Simulation summary

r2SCAN+rVV10 run on short-circuited W(110)/HfO2(001)/W(110) capacitor with a monoclinic (P21/c) film, 8 cation planes thick, clamped to the polar phase's lattice, twofold axis a along the polar phase's long axis, bcc W strained to fit the film, abrupt single-domain model, at the wider of its two interfaces (remark: not checked against measurements; the film reconstructed here) finished: areal density of contacts from the film's O to the electrode's W = 11.5 per nm², shortest length of contacts from the film's O to the electrode's W = 2.04 Å, mean length of contacts from the film's O to the electrode's W = 2.16 Å, areal density of contacts from the film's Hf to the electrode's W = 30.6 per nm², shortest length of contacts from the film's Hf to the electrode's W = 2.80 Å, mean length of contacts from the film's Hf to the electrode's W = 3.47 Å
r2SCAN+rVV10 run on shorted metal-ferroelectric-metal structure of Pca2_1 Hf0.5Zr0.5O2(001) with W(110) as top and bottom electrodes, 8 cation planes thick, ordered alloy, bcc W strained to fit the film, abrupt single-domain model, polarization counted from cubic fluorite, with 1/2 O removed for each outermost cation at its top interface, polarized away from the top interface, at the interface that the polarization points away from (remark: not checked against measurements) finished: areal density of contacts from the film's O to the electrode's W = 8.8 per nm², shortest length of contacts from the film's O to the electrode's W = 2.05 Å, mean length of contacts from the film's O to the electrode's W = 2.16 Å, areal density of contacts from the film's Hf to the electrode's W = 16.4 per nm², shortest length of contacts from the film's Hf to the electrode's W = 2.78 Å, mean length of contacts from the film's Hf to the electrode's W = 3.49 Å
r2SCAN+rVV10 run on a shorted capacitor of polar (Pca21) HfO2 (111) between W-ended WN(0001) electrodes, 6 cation planes thick, NiAs-type WN strained to fit the film, abrupt single-domain model, polarization counted from cubic fluorite, at the interface that the polarization points away from (remark: not checked against measurements; the electrode is strained by up to 5.0%) finished: areal density of contacts from the film's O to the electrode's W = 15.6 per nm², shortest length of contacts from the film's O to the electrode's W = 1.99 Å, mean length of contacts from the film's O to the electrode's W = 2.21 Å, areal density of contacts from the film's Hf to the electrode's W = 33.4 per nm², shortest length of contacts from the film's Hf to the electrode's W = 3.00 Å, mean length of contacts from the film's Hf to the electrode's W = 3.41 Å